DFT results

DFT-HSE06 run on orthorhombic Ag2BaGeS4 [#23], neutral Ge monovacancy, relative to the pure elements, supercell of 32 atoms (remark: doubtful: it includes the strain energy of another functional's geometry) finished: defect formation energy = 4.76 eV
DFT (LDA) run on LaTl5S4 [P-1], neutral O interstitial, 30-atom cell, from the pure elements (remark: doubtful: it includes the strain energy of another functional's geometry) finished: defect formation energy = -0.64 eV
PET-OMAD-S (machine-learned potential) run on Cd5Zn2S6Se [R3m], neutral S vacancy (site 3 of 6), 42-atom cell, from the pure elements finished: defect formation energy = 2.56 eV
DFT (LDA) run on rutile IrO2, neutral Ir monovacancy, Ir-rich limit, 24-atom supercell (remark: doubtful: it includes the strain energy of another functional's geometry) finished: defect formation energy = 3.82 eV